compound & symmetry & method & result \\
\hline
intermetallic CrIr & Pnma & DFT (r2SCAN) & plasma energy ħω_p 2.39 eV; root-mean-square Fermi velocity 1.82 ×10⁵ m/s; product of resistivity and mean free path 17.9 ×10⁻¹⁶ Ω m²; minimum unscreened plasma frequency 2.22 eV; ħω_p (max) 2.68 eV; product of bulk resistivity and mean free path (ρ$_{0λ}$) along the optimal axis 15.6 ×10⁻¹⁶ Ω m² \\
Rh$_4$Ge$_3$Si & Pm & DFT (r2SCAN) & plasma energy ħω_p 3.47 eV; root-mean-square Fermi velocity 3.88 ×10⁵ m/s; product of resistivity and mean free path 16.8 ×10⁻¹⁶ Ω m²; minimum unscreened plasma frequency 1.97 eV; ħω_p (max) 4.92 eV; product of bulk resistivity and mean free path (ρ$_{0λ}$) along the optimal axis 8.86 ×10⁻¹⁶ Ω m² \\
BaCa2Pt2 & I4/mmm & DFT (r2SCAN) & plasma energy ħω_p 2.56 eV; root-mean-square Fermi velocity 3.42 ×10⁵ m/s; product of resistivity and mean free path 29.7 ×10⁻¹⁶ Ω m²; minimum unscreened plasma frequency 2.36 eV; ħω_p (max) 2.93 eV; product of bulk resistivity and mean free path (ρ$_{0λ}$) along the optimal axis 23.4 ×10⁻¹⁶ Ω m² \\
Y$_4$AuSe$_2$S & P2/m & DFT (r2SCAN) & plasma energy ħω_p 2.91 eV; root-mean-square Fermi velocity 3.72 ×10⁵ m/s; product of resistivity and mean free path 24.0 ×10⁻¹⁶ Ω m²; minimum unscreened plasma frequency 2.50 eV; ħω_p (max) 3.15 eV; product of bulk resistivity and mean free path (ρ$_{0λ}$) along the optimal axis 21.1 ×10⁻¹⁶ Ω m² \\
simple cubic arsenic & - & DFT (r2SCAN) & plasma energy ħω_p 12.60 eV; root-mean-square Fermi velocity 17.4 ×10⁵ m/s; product of resistivity and mean free path 5.51 ×10⁻¹⁶ Ω m² \\
intermetallic Ra$_4$Au & Pm$\bar{3}$m & DFT (r2SCAN) & plasma energy ħω_p 2.25 eV; root-mean-square Fermi velocity 4.85 ×10⁵ m/s; product of resistivity and mean free path 51.4 ×10⁻¹⁶ Ω m² \\
intermetallic LiPd$_2$Au$_5$ & I4/mmm & DFT (r2SCAN) & plasma energy ħω_p 6.36 eV; root-mean-square Fermi velocity 9.54 ×10⁵ m/s; product of resistivity and mean free path 11.9 ×10⁻¹⁶ Ω m²; minimum unscreened plasma frequency 6.05 eV; ħω_p (max) 6.51 eV; product of bulk resistivity and mean free path (ρ$_{0λ}$) along the optimal axis 11.3 ×10⁻¹⁶ Ω m² \\
sodium tungsten oxide Na$_5$WO$_6$ & C2/m & DFT (r2SCAN) & plasma energy ħω_p 0.34 eV; root-mean-square Fermi velocity 0.45 ×10⁵ m/s; product of resistivity and mean free path 217 ×10⁻¹⁶ Ω m²; minimum unscreened plasma frequency 0.22 eV; ħω_p (max) 0.45 eV; product of bulk resistivity and mean free path (ρ$_{0λ}$) along the optimal axis 131 ×10⁻¹⁶ Ω m² \\